Calculated properties

formula, symmetry, case, functional, density of states within about 0.4 eV of the Fermi energy [states/eV per atom], energy relative to the unstrained structure [meV atom⁻¹], applied uniaxial stress (σ > 0 for tension) [GPa]
Mo3SnS7Te, P3m1, -0.5% uniaxial strain along [1-100], HSE06+D3(BJ), 0.054, 0.297, -1.039